DFT (r2SCAN) predicts that the Ti-C pair (Ti on Co's site and interstitial C) in Co (space group Fm-3m) (108-site supercell, 3.05 Å apart, sharing 3 host neighbours, C beside 6 Co) has a Ti magnetic moment of 0.69 μB and a C magnetic moment of 0.14 μB. B3LYP-D4/C-PCM with no outer waters predicts that [Zr(C5H8NO4)(OH)3(H2O)] in water (distorted octahedral, singlet, ligand bound by 2 carboxyl O, protonated at amine N; ligand, in any protonation state: L-glutamate) has a highest normal-mode frequency (harmonic) of 3847 cm⁻¹. r2SCAN ΔSCF predicts that an In atom (neighbours O at 2.12, 2.15, 2.21, 2.34, 2.48 and 2.61 Å; H at 1.87 Å; nearest metal In at 3.28 Å; 1.87 Å from the defect) at an O vacancy holding two H (charge 0; as two H on metals; the missing O was bonded to 3 In and 1 Ga; nearest metals In at 2.1 Å, Ga at 2.2 Å, In at 2.3 Å, In at 2.4 Å and In at 3.3 Å) in a-In-Ga-O (cation ratio In:Ga = 3:1) (remark: not checked against measurements; a learned potential made the glass) has an In 3d core-level binding energy shift relative to the In average in the defect-free film of -0.02 eV. HSE06 on r2SCAN geometries predicts that a Ga atom (bonded to 4 O at 1.85 to 1.89 Å) (the 2nd highest in coupling of 3 such) in amorphous In-Ga oxide (In:Ga = 1:5) (defect-free, quenched sample 7) (remark: such values missed their lab check; a learned potential made the glass) has a gallium-71 quadrupolar coupling C_Q of 17.5 MHz.